Crystal; System; Method; Remark; Greatest force pulling the H2O back [eV/Å]; Rise of the H2O at the greatest force [Å]; Angle of its flight from the normal (as the H2O comes clear) [degrees]; Kinetic energy of its lateral motion (as the H2O comes clear) [eV]; Kinetic energy of its rotation and vibration (as the H2O comes clear) [eV]; Kinetic energy of the slab (as the H2O comes clear) [eV]
HBr-modified a-HfO2 (5.0 HBr per nm² added to the bare surface); recoil ejection of H2O from the surface, recoil: 4.162 eV to whole H2O, direction: outward normal, surface attachment: 1 O-Hf bond, depth of group's O below highest atom: 3.60 Å, cell: 1.19 nm², temperature: 0 K, one trajectory; r2SCAN molecular dynamics; "may be off, as the trajectory didn't conserve energy well; a learned potential made the glass"; 2.89; 1.05; 35; 0.13; 0.10; 1.12